DFT results

α-cristobalite SiO2(101) with 4.9 single silanols per nm², reaction O-GaEt2* + H2O2 → O-GaEt(OOH)* + C2H6 (co-reactant's ligand exchange; following O-H* + GaEt3 → O-GaEt2* + C2H6; the grafted Ga is bonded to one O and one OH of the surface), 1.63 nm² cell
functional: r²SCAN+rVV10
remark: this method missed its lab check on barriers
E_a (from the adsorbed state): 1.01 eV
relative energy of the TS (separated reactants = 0): 0.14 eV
back-reaction barrier from the surface-bound products: 1.13 eV

Br2/monoclinic HfO2(-111) adsorption system, bare surface, coverage 0.76 per nm², reacted: split into Br (on Hf) and Br (on O), 1 Br-Br bond opened
functional: ωB97M-V//r²SCAN+rVV10
remark: not checked against measurements; other products may be lower
energy of reactive adsorption from the gas phase, negative for exothermic adsorption: -1.27 eV